HSE gives BaPb₂GaO₄F (I4/mcm) a calculated lowest direct bandgap of 3.149 eV.
mBEEF predicts that LaNiO₆Br (P312) (remark: not the ground state) has an enthalpy of formation of -1.25 eV/atom.